Computed values

At the PBEsol level, a (110)-oriented surface of tetragonal PdCo$_5$ [P4/mmm, #123] (3.6 Å thick) shows a surface formation energy of 2.5 J/m^2.
According to PBEsol, VCo2Ge [I4/mmm] has a shear sound speed (polycrystalline) of 2.680 km s⁻¹ and a Debye temperature from elastic wave velocities of 398.4 K.